Computed values

Task: estimate the r2SCAN result for a neutral iron-site vacancy in intermetallic NbFeNiGa in F4̄3m (32-atom cell, chemical potentials of the pure elements) (remark: doubtful).
Answer: E_f 0.31 eV